formula  theory  Ga-Cl distance (new bond in the first product) [Å]  Ga-Cl Mayer bond order (new bond in the first product)  Hirshfeld charge on the Ga in the first product [e]  Si-C distance (new bond in the second product) [Å]  Si-C Mayer bond order (new bond in the second product)  Hirshfeld charge on the Si in the second product [e]
exchange reaction Ga(C$_2$H$_5$)$_3$(g) + SiCl(CH$_3$)$_3$(g) → Ga(C$_2$H$_5$)$_2$Cl(g) + Si(CH$_2$CH$_3$)(CH$_3$)$_3$(g)  ωB97X-D3(BJ)  2.17  1.03  0.51  1.88  1.07  0.38